Simulation summary

orthorhombic C₃H₆MnN₄O₄ (Pca2₁, orthorhombic)
functional: r2SCAN+rVV10
crystallographic density Dx: 2.18 g/cc

tetragonal PrBi₂O₄Br (P4/mmm, tetragonal)
functional: r2SCAN meta-GGA
C11: 162 GPa
C12: 79.4 GPa
C13: 30.8 GPa
C33: 79.1 GPa
C44: 20.9 GPa
C66: 75.1 GPa

trigonal CsGeVCl₆ (P312, trigonal)
functional: HSE06 hybrid DFT
calculated Eg^dir: 1.97 eV

rhombohedral zinc iron chromium oxide Zn₂FeCr₃O₈ (R-3m, rhombohedral)
functional: r2SCAN+U
average volume of zinc atoms by Bader partitioning: 10.7 Å³
average volume of iron atoms by Bader partitioning: 7.4 Å³
average volume of chromium atoms by Bader partitioning: 7.6 Å³
average volume of oxygen atoms by Bader partitioning: 11.8 Å³

orthorhombic strontium tin selenide SrSn₃Se₄ (Cmmm, orthorhombic)
functional: r2SCAN+rVV10
C44: 15.2 GPa
C55: 60.3 GPa
C66: 15.3 GPa

orthorhombic Pd₃Pt intermetallic (Cmmm, orthorhombic)
functional: r2SCAN meta-GGA
Pt local moment: 0.42 μ_B

monoclinic SrTe₃O₈ (C2/c, monoclinic)
functional: r2SCAN shifted to the HSE06 gap
refractive index n (λ → ∞): 2.04
ε∞: 4.15
real part of the complex refractive index at 589 nm: 2.10
long-wavelength Δn: 0.137
optical anisotropy Δn (589 nm): 0.158
Abbe number: 24

cubic Na₃OBr (Pm-3m, cubic)
functional: r2SCAN meta-GGA
Pugh ratio (K/G): 1.42
compressional wave velocity: 4.89 km s⁻¹
transverse speed of sound: 2.95 km s⁻¹
Debye sound velocity vD: 3.26 km s⁻¹
θ_Debye: 366 K
minimum lattice thermal conductivity: 0.85 W/(m·K)

orthorhombic Mg₂AlO₂(BO₃) (Pbam, orthorhombic)
functional: HSE06 hybrid DFT
calculated Eg^dir: 7.30 eV
calculated band gap with SOC: 7.27 eV

rhombohedral K₃Cu(CN)₄ (R3c, rhombohedral)
functional: HSE06 hybrid DFT
calculated Eg: 5.60 eV

orthorhombic Sr₃GeSe₄ (Pmn2₁, orthorhombic)
functional: r2SCAN+rVV10
Pugh ratio (K/G): 1.88
compressional wave velocity: 3.93 km s⁻¹
transverse speed of sound: 2.19 km s⁻¹
Debye sound velocity vD: 2.44 km s⁻¹
θ_Debye: 235 K
minimum lattice thermal conductivity: 0.49 W/(m·K)

orthorhombic CaPtAu₃ intermetallic (Cmcm, orthorhombic)
functional: r2SCAN meta-GGA
volume-normalized absorption cross section of a small nanosphere in water (400–700 nm): 19 μm²/μm³
volume-normalized absorption cross section of a small nanosphere in water (700–1350 nm): 6.1 μm²/μm³

monoclinic cesium rubidium silver phosphide CsRbAgP (P2₁/m, monoclinic)
functional: r2SCAN+rVV10
nearest-neighbour bond length d(Ag–P): 2.44 angstrom
nearest-neighbour bond length d(Rb–P): 3.49 angstrom
nearest-neighbour bond length d(Cs–Rb): 3.60 angstrom

monoclinic Cu₇Au₃Ga₄ intermetallic (C2/m, monoclinic)
functional: r2SCAN meta-GGA
volume-normalized absorption cross section of a small nanosphere in water (400–700 nm): 19 μm²/μm³
volume-normalized absorption cross section of a small nanosphere in water (700–1350 nm): 3.6 μm²/μm³

orthorhombic CaLaNi₂In₄ intermetallic (Amm2, orthorhombic)
functional: r2SCAN meta-GGA
electronic density of states at the Fermi level N(EF): 0.52 per eV per atom

monoclinic PNH₂F₂ (P2₁/c, monoclinic)
functional: HSE06 hybrid DFT
calculated Eg^dir: 5.84 eV
calculated band gap with SOC: 5.78 eV

tetragonal radium technetium phosphide RaTc₂P₂ (I4/mmm, tetragonal)
functional: r2SCAN meta-GGA
cell volume per atom: 21.2 Å^3/atom

tetragonal SrPt₂Zn₂ intermetallic (I4/mmm, tetragonal)
functional: r2SCAN meta-GGA
electronic density of states at the Fermi level N(EF): 0.34 per eV per atom

trigonal scandium rhodium antimonide ScRhSb₂ (P-3m1, trigonal)
functional: r2SCAN meta-GGA
5p orbital population per Sb atom (occupied states): 3.5
Sb 5p-band center vs. EF (occupied states): -3.49 eV

trigonal rubidium thallium tin fluoride RbTlSnF₆ (P-31c, trigonal)
functional: r2SCAN meta-GGA
distance to the convex hull: 36 meV atom⁻¹
atomization energy per atom: 3.96 eV atom⁻¹
crystallographic density Dx: 5.16 g/cc
SOC-corrected formation energy: -2.671 eV atom⁻¹

triclinic C₁₀H₁₃NO₅Rh (P-1, triclinic)
functional: r2SCAN+rVV10
electron effective mass for density of states calculations: 7.7 mₑ
conduction band effective density of states Nc at room temperature: 5.4e+20 per cm³
CB1–CB2 separation: 0.01 eV
density-of-states mass md* for holes: 29 mₑ
effective density of states in the valence band at room temperature: 3.8e+21 per cm³
splitting of the top two valence bands: 0.02 eV

orthorhombic ScHfNi₂Al₄ intermetallic (Amm2, orthorhombic)
functional: r2SCAN meta-GGA
Im ε_inter at ħω = 3 eV: 12
Im ε_inter at ħω = 5 eV: 11

YNi4Al (F-43m)
functional: r2SCAN meta-GGA
principal EFG component Vzz at the Y site: 0.00 ×10²¹ V/m²
principal EFG component Vzz at the Ni site: -3.72 ×10²¹ V/m²
quadrupole asymmetry parameter for nickel: 0.00
Ni quadrupolar coupling constant CQ (absolute value): 14.6 MHz
maximum nickel nuclear quadrupole resonance (NQR) frequency: 7.28 MHz
principal EFG component Vzz at the Al site: 0.00 ×10²¹ V/m²

C12H22N10O8 (P-1)
functional: r2SCAN+rVV10
2p orbital population per N atom (occupied states): 2.9
nitrogen 2p band centre (filled states only, valence band top at zero): -5.61 eV